When CdMnOS in No. 59 (spins 90° spiral) is calculated with PBEsol, the average DOS within approximately ±0.4 eV of the Fermi level is 0.409 states/eV per atom and the largest local magnetic moment (spin contribution) is 3.853 μB.

When Sr$_2$HgSn in No. 221 is calculated with GAM, the calculated VBM–CBM gap is 0.00 eV.

We ran HSE06 on Sb$_2$O$_2$Te in No. 139 and found that its formation energy is -0.67 eV/atom.

We ran r2SCAN on GeSnSTe in No. 123 (at 4 GPa) and found that its lattice parameter along the a axis is 4.153 Å, its unit-cell edge length c is 5.717 Å, its crystal density is 5.912 g/cm3, its mean nearest-neighbour (NN) spacing is 2.858 Å, its smallest first-neighbour distance of tin is 2.858 Å and its longest Sn–neighbour distance in the first coordination sphere is 2.936 Å.